orthorhombic Sc2PbS4 (Pnma, #62)
functional: DFT (r2SCAN)
formation energy: -1.76 eV per atom

rhombohedral ordered CdTe0.2S0.8 (R3m, #160)
functional: r²SCAN+rVV10
distance to the next valence band: 0.00 eV